Computed values

| Crystal | Symmetry | Case | Method | Remark | Result |
|---|---|---|---|---|---|
| SnSi5 | P21/m | -2% biaxial strain in the (001) plane | PBEsol | - | energy relative to the unstrained cell 8.592 meV/atom; mean in-plane stress, positive in tension -3.007 GPa |
| CsInCl4 | P42/nmc | -1.5% biaxial strain in the (001) plane | PBEsol | - | energy relative to the unstrained cell 1.257 meV/atom; mean in-plane stress, positive in tension -0.289 GPa |
| MgCd4O5 | R3m | - | PBE | - | formation energy -1.28 eV/atom |
| AlBN₂ | No. 187 | - | HSE06 | - | computed smallest direct gap 4.326 eV |
| CoPtSi₂ | No. 99 | - | PET-OMat-S (machine-learned potential) | - | lowest optical phonon at the zone centre (negative if imaginary) 126.8 cm⁻¹ |
| SnGe | P63/mmc | - | r2SCAN | - | formation energy 0.29 eV/atom |
| Re₂S₂SeTe | No. 156 | - | PBE | - | density of states within about 0.2 eV of the Fermi level 0.798 states/eV per atom |
| Co2Al5 | P63/mmc | - | WC | - | density of states within about 0.4 eV of the Fermi level 0.268 states/eV per atom |
| KBe₂BO₃F₂ | No. 155 | 5 GPa | PBEsol | without LO-TO splitting | highest zone-center phonon 1304 cm-1 |
| CdZnIn₄O₈ | No. 216 | +2% equibiaxial strain in (110) | PBEsol | - | volume 13.5 Å³/atom |
| InSe (indium(II) selenide) | No. 225 | constrained to the InTe lattice | r2SCAN | - | density of states within about 0.2 eV of the Fermi level 0.595 states/eV per atom; mean Fermi velocity 6.976 10⁵ m/s |
| 1T-NbTe2 | P-3m1 | +1.5% biaxial strain in the (0001) plane | vdW-DF-C09 | - | density of states within about 0.2 eV of the Fermi level 0.695 states/eV per atom; mean Fermi velocity 4.169 10⁵ m/s; mean in-plane stress, positive in tension 1.598 GPa |